PBEsol gives Fe3C (space group #182) a formation energy of 0.00 eV/atom. Experimentally, Fe3C (Pnma) has a formation enthalpy of 25.1 kJ/mol (298 K). r2SCAN predicts that GaZnNi (space group #131) has a reflectance at 589 nm of 39.56 %, a refractive index at 589 nm of 1.836, an extinction coefficient at 589 nm of 2.027, a refractive index at 193 nm of 1.100 and an extinction coefficient at 193 nm of 2.117. PBEsol predicts that Nb3Co (space group Pm-3n) has a density of states within about 0.4 eV of the Fermi level of 1.027 states/eV per atom. vdW-DF2 gives Ta4Zr2TiHfGe4 (space group #99) (2:2 superlattice) a density of states within about 0.4 eV of the Fermi level of 0.533 states/eV per atom.